CoSi2(111) (Si/Co/Si trilayer termination) + 12.8 S/nm² (adsorbed on the bare surface), 1.10 nm² surface cell by r²SCAN+rVV10 (remark: a rebuilt layer, which a real surface needn't reach; from a provisional projection) → mean S-Co ICOHP (added S bonded to 1 Co and 2 Si, with at least one of those over 0.6 Å above it) -1.62 eV, mean S-Co bond order ICOBI (added S bonded to 1 Co and 2 Si, with at least one of those over 0.6 Å above it) 0.25, mean S-Si ICOHP (added S bonded to 1 Co and 2 Si, with at least one of those over 0.6 Å above it) -5.79 eV, mean S-Si bond order ICOBI (added S bonded to 1 Co and 2 Si, with at least one of those over 0.6 Å above it) 0.78